Computed values

We ran optB86b-vdW on Zr2PtPd [Pmn21] and found that its DOS near E_F (about ±0.4 eV) is 0.812 states/eV per atom. We ran DFT-r2SCAN on the point defect Al_Si (next to 2 C) in ordered Sn0.5Si2Ge1.5C [Cm] (substituted fraction x = 1/12) and found that its DOS near E_F (about ±0.4 eV) is 0.102 states/eV per atom. We ran DFT-r2SCAN on the point defect Ga_Al in Al3Ca2Pd [R-3m] (substituted fraction x = 1/12) and found that its DOS near E_F (about ±0.4 eV) is 0.440 states/eV per atom. We ran DFT-r2SCAN on ClN2Sr2 [C2/c] and found that its DOS near E_F (about ±0.4 eV) is 0.381 states/eV per atom. We ran DFT-PBEsol on the point defect Ge_Ir in CsCl-type AlIr (substituted fraction x = 1/16) and found that its DOS near E_F (about ±0.4 eV) is 0.264 states/eV per atom. When Al2Cu2Pt3Ru [Fmmm] is calculated with DFT-PBEsol, the DOS near E_F (about ±0.4 eV) is 0.470 states/eV per atom. When the point defect V_Nb^{0} (next to 1 C and 5 N) in CN2Nb3 [Cmc21] (simulation box of 24 atoms) is calculated with DFT-HSE06, the DOS near E_F (about ±0.4 eV) is 0.254 states/eV per atom. When a neutral N vacancy (next to 4 Hf and 2 Y) in Y2HfN3 [I4/mmm] (30-atom cell) is calculated with MS-PBEl, the DOS near E_F (about ±0.4 eV) is 0.207 states/eV per atom. When Ir3PtCu4 [C2/m] is calculated with WC, the DOS near E_F (about ±0.4 eV) is 1.114 states/eV per atom. When the point defect F_N in AlNTi2 [P63/mmc] (substituted fraction x = 1/8) is calculated with BEEF-vdW, the DOS near E_F (about ±0.4 eV) is 0.484 states/eV per atom. We ran WC on the point defect C_i^{0} in AlPt9Ta2 [P4/mmm] (simulation box of 24 atoms) and found that its DOS near E_F (about ±0.4 eV) is 0.488 states/eV per atom. When the point defect Be_Ge in diamond-cubic germanium (substituted fraction x = 1/32) is calculated with DFT-PBEsol, the DOS near E_F (about ±0.4 eV) is 0.190 states/eV per atom. We ran DFT-r2SCAN on the point defect Ge_i^{0} in Au4Ge3Sr2Zn [P-4m2] (simulation box of 30 atoms) and found that its DOS near E_F (about ±0.4 eV) is 0.344 states/eV per atom. When Mo31Sr [Fm-3m] is calculated with DFT-r2SCAN, the DOS near E_F (about ±0.4 eV) is 0.574 states/eV per atom. When a neutral H interstitial in PtPd5 [C2/m] (36-atom cell) is calculated with BEEF-vdW, the DOS near E_F (about ±0.4 eV) is 1.677 states/eV per atom. We ran DFT-PBEsol on the point defect Sb_Nb in Nb4O5 [P42/nmc] (substituted fraction x = 1/16) and found that its DOS near E_F (about ±0.4 eV) is 0.335 states/eV per atom. When Sn4BiAs2 [C2/m] is calculated with DFT-r2SCAN, the DOS near E_F (about ±0.4 eV) is 0.344 states/eV per atom. When CaGe6Ni4 [I-42m] is calculated with MVS, the DOS near E_F (about ±0.4 eV) is 0.403 states/eV per atom. When a neutral Y vacancy in YZrN2 [P4/mmm] (32-atom cell) is calculated with DFT-HSE06, the DOS near E_F (about ±0.4 eV) is 0.150 states/eV per atom. When a neutral Te vacancy in Hf2Se3Te [Pm] (24-atom cell) is calculated with rVV10, the DOS near E_F (about ±0.4 eV) is 0.373 states/eV per atom. We ran DFT-r2SCAN on the point defect H_i^{0} in Ba2Bi3Ca4F2 [I4/mmm] (simulation box of 33 atoms) and found that its DOS near E_F (about ±0.4 eV) is 0.429 states/eV per atom. We ran DFT-r2SCAN on the point defect V_Fe^{0} in FeMnPtTi [F-43m] (simulation box of 32 atoms) (remark: doubtful) and found that its DOS near E_F (about ±0.4 eV) is 0.494 states/eV per atom, its spin polarization near the Fermi level is 15.62 %, its total spin magnetic moment of the cell is 38.06 μB and its maximum atom-resolved spin moment is 3.706 μB. When Al4CdIn2La [P4/mmm] is calculated with rSCAN, the DOS near E_F (about ±0.4 eV) is 0.350 states/eV per atom. When the point defect Ag_Cu (12-fold site) in Al6Cu7 [R-3m] (substituted fraction x = 1/28) is calculated with DFT-HSE06 (remark: doubtful), the DOS near E_F (about ±0.4 eV) is 0.246 states/eV per atom.